Computed values

compound, symmetry, case, experimental value, method, result
AlYN₂, #26, -, -, HSE06, theoretical band-gap energy 2.69 eV
cubic perovskite ZrBaO₃, -, -, "smallest direct gap = 5.3 eV (cubic perovskite, Gamma-Gamma)", HSE06, theoretical direct band gap 4.97 eV
ZrCuSiAs-type MnLaAsO, -, Bᵢ defect, -, r²SCAN, B–host binding energy for a single guest atom -2.14 eV; change in cell volume induced by one extra boron atom 2.7 Å3; change in the cell's net magnetic moment due to a single boron interstitial 1 Bohr magnetons
NbTi₂C₃, #62, isolated O impurity, -, r²SCAN, enthalpy of solution of O substituting for C -4.75 eV; C-site substitutional solution enthalpy of O at solute saturation -0.02 eV; volume change per O atom substituting for C -0.1 Å3
Ca2Au6Sn, P-3m1, -, -, r²SCAN, mean atomic volume 21.6 Å³/atom
NdZrIr, Pnma, -, -, r²SCAN, mean atomic volume 23.5 Å³/atom
Ga₂BiS₄, #126, -, -, r²SCAN, ε∞ (r2SCAN) 6.59
MgCaSrP₂, #36, Hᵢ defect, -, "r2SCAN+rVV10, against HSE06's band edges", "trap depth of the deepest defect level, relative to the nearest band edge 0.80 eV; donor ionization energy 0.80 eV; defect acceptor level above the valence band edge 0.96 eV; defect formation energy of interstitial hydrogen in the +1 charge state for EF at the top of the valence band 0.27 eV"